Simulation summary

- Sr2DyCu2GaO7 (Ima2), (411) surface, ending in Sr over Cu2O4 (out of Cu2O5) and Dy2O, from the bulk band edges: r²SCAN (remark: 4f levels left out) VBM depth below vacuum 4.6 eV
- stannite CuZn2GaSe4 (I-42m), (101) surface, ending in half a plane of Cu over Se, from the bulk band edges: HSE06 VBM depth below vacuum 5.8 eV
- MgGa2GeN4 (No. 121), (1 1 0) slab, MgGeN2-terminated, with N beneath, from the bulk band edges: r²SCAN VBM depth below vacuum 5.5 eV
- Ba3S4I2 (No. 15), (1 1 0) slab, I-terminated, with S beneath, from the bulk band edges: HSE06 VBM depth below vacuum 5.9 eV
- Gd3Y13O24 (No. 5), (1 1 0) slab, O-terminated, with YO beneath, from the bulk band edges: r²SCAN VBM depth below vacuum 5.1 eV
- Ca4MnF10 (R-3m), (10-11) surface, ending in F over F, Ca, F, Ca, F, F and Mn, from the bulk band edges: HSE06 VBM depth below vacuum 8.3 eV
- SbAs3Se6 (P21/m), (001) surface, ending in Se over As, from the bulk band edges: r2SCAN+rVV10 VBM depth below vacuum 5.2 eV
- antifluorite sodium telluride, (3 3 1) slab, Na-terminated, with Te beneath, from the bulk band edges: HSE06 VBM depth below vacuum 5.0 eV
- Hf3O3N2 (Cm), (010) surface, ending in Hf3O3N2 over Hf3O3N2, from the bulk band edges: HSE06 VBM depth below vacuum 5.9 eV
- Sr2NbMoO6 (C2/m), (11-1) surface, ending in Sr2O2 over O, from the bulk band edges: HSE06 VBM depth below vacuum 2.2 eV
- orthorhombic SrPbO3 (Pnma), (100) surface, ending in 2 O over SrO, from the bulk band edges: r²SCAN VBM depth below vacuum 6.7 eV
- SrCaVF6 (No. 163), (10-12) slab, terminated by 2 F, with F beneath, from the bulk band edges: HSE06 VBM depth below vacuum 4.5 eV